DFT results

According to DFT (r2SCAN), a neutral lanthanum monovacancy (7-fold site) in La3SbO7 (No. 63) (44-atom cell) has a total spin moment per cell of 3 μ_B and a maximum local spin moment of 0.668 μ_B. According to PBEsol+SOC, iridium at the tungsten position in scheelite-type SrWO4 (1 in 4) has a total spin moment per cell of 1.028 μ_B, a maximum local spin moment of 0.444 μ_B and a maximum absolute m_orb over all atomic sites of 0.163 μ_B. According to DFT (LDA), a neutral calcium monovacancy (site 5 of 5) in calcium manganese phosphide Ca5MnP4 (No. 8) (30-atom cell) (remark: not the ground state) has a total spin moment per cell of 13 μ_B and a maximum local spin moment of 3.874 μ_B. According to r²SCAN+D3(BJ), Bi substituting for Te (site 1 of 3) in Mg2CdTe3 (Cc) (1 in 18) has a total spin moment per cell of 1 μ_B and a maximum local spin moment of 0.320 μ_B. According to r²SCAN+rVV10, palladium at the magnesium position in ilmenite-type MgSiO3 (1 in 8) has a total spin moment per cell of 2 μ_B and a maximum local spin moment of 1.323 μ_B. According to DFT (r2SCAN), a neutral antimony-on-indium antisite (site 4 of 4) in CdIn4Sb4Se (No. 8) (30-atom cell) (remark: doubtful) has a total spin moment per cell of 0.221 μ_B and a maximum local spin moment of 0.031 μ_B. According to GAM, gold at the cobalt position in hexagonal MnCoGe (No. 194) (1 in 12) (remark: doubtful) has a total spin moment per cell of 50.8 μ_B. According to WC, nitrogen at the oxygen position in lithium oxide Li2O (No. 136) (1 in 8) has a total spin moment per cell of 1 μ_B and a maximum local spin moment of 0.754 μ_B. According to DFT (r2SCAN), neutral interstitial oxygen in rubidium bismuth fluoride Rb3BiF6 (No. 146) (30-atom cell) has a total spin moment per cell of 2 μ_B and a maximum local spin moment of 1.154 μ_B. At the DFT (PBEsol) level, phosphorus at the oxygen position in TeO3 (No. 167) (1 in 24) shows a total spin moment per cell of 0.926 μ_B and a maximum local spin moment of 0.078 μ_B. At the DFT (LDA) level, C substituting for N (6-fold site) in Mg5ZnN4 (Pmmn) (1 in 16) shows a total spin moment per cell of 1 μ_B and a maximum local spin moment of 0.616 μ_B. According to DFT (r2SCAN), a neutral Fe-on-Ir antisite in Hf2FeIr (P4/mmm) (32-atom cell) (remark: doubtful) has a total spin moment per cell of 7.409 μ_B. According to r²SCAN+D3(BJ), Sn substituting for Sb (8-fold site) in Cs6AlSb3 (P21/m) (1 in 12) has a total spin moment per cell of 1 μ_B and a maximum local spin moment of 0.229 μ_B. At the AM05+SOC level, cobalt at the magnesium position in antifluorite Mg2Si (1 in 16) (remark: doubtful: the moment doesn't fit the electron count, so bands are partly filled on this k-mesh) shows a total spin moment per cell of 0.618 μ_B, a maximum local spin moment of 0.562 μ_B and a maximum absolute m_orb over all atomic sites of 0.052 μ_B. At the r²SCAN+D3(BJ)-ATM level, a neutral cadmium monovacancy (site 2 of 2) in YCd2SbO6 (No. 146) (40-atom cell) shows a total spin moment per cell of 2 μ_B and a maximum local spin moment of 0.205 μ_B. According to r²SCAN+D3(BJ), a neutral tantalum-on-scandium antisite in scandium tantalum oxide ScTaO4 (No. 10) (24-atom cell) has a total spin moment per cell of 2 μ_B and a maximum local spin moment of 0.368 μ_B.